a-SiO<sub>2</sub> (4.1 OH/nm²), Si atom (in H8NSi3; bonded to 3 H and N; one of 2 alike) of the adsorbed product of the step O-H* + SiH3(NSi2H6) → O-SiH2(NSi2H6)* + H2, at a coverage of 0.69/nm² by HSE06 ΔSCF on r²SCAN+rVV10 geometries (remark: its lab check passed, but had no case like this; one small patch, and a learned potential made the glass; the surface is metastable, as it has a lower form; the product may have lower forms) → Si 2p3/2 XPS binding energy referred to the vacuum level of the surface before adsorption and calibrated to a single measured peak 106.65 eV, binding energy offset of the silicon 2p3/2 photoemission peak from the substrate's own peak -2.26 eV
Si(100)-(2×1) with two H atoms per dimer, one at each end, surface Si atom (bonded to Si, and to 2 F and N of the adsorbate; 1.2 Å above the adsorbate-free surface's top heavy atom) beside reacted NF3 (split into FN (on Si) and 2 × F (on Si)), at a coverage of 0.85/nm² by r²SCAN ΔSCF on r²SCAN+rVV10 geometries (remark: other products may be lower) → Si 2p3/2 XPS binding energy referred to the vacuum level of the surface before adsorption and calibrated to a single measured peak 106.91 eV, binding energy offset of the silicon 2p3/2 photoemission peak from the substrate's own peak 3.07 eV, Si 2p3/2 core-level shift excluding final-state screening, relative to the same line of the substrate 1.60 eV, final-state contribution to the Si 2p3/2 core-level shift relative to the substrate peak 1.47 eV
bare NiSi(010), in the setting Pnma, whose b is the shortest axis, Si atom (bonded to 3 C and Cl) of intact adsorbed SiMe3Cl, coverage 0.89 per nm² by PBEsol ΔSCF on r²SCAN+rVV10 geometries (remark: its lab check passed, but had no case like this; the thin slab distorts; the surface is metastable, as it has a lower form; at best metastable, as a reacted form is lower; the hole is probably overscreened in this small cell) → Si 2p3/2 BE (vs. E<sub>F</sub>, one-point calibration to experiment) 101.46 eV, binding energy offset of the silicon 2p3/2 photoemission peak from the substrate's own peak 1.70 eV
a-Al<sub>2</sub>O<sub>3</sub> (7.2 OH/nm²), Si atom (bonded to N and 3 C) of intact adsorbed SiMe3(NMe2), at a coverage of 0.90/nm² by PBEsol ΔSCF on r²SCAN+rVV10 geometries (remark: its lab check passed, but had no case like this; one small patch, and a learned potential made the glass; the surface is metastable, as it has a lower form) → Si 2p3/2 XPS binding energy referred to the vacuum level of the surface before adsorption and calibrated to a single measured peak 106.25 eV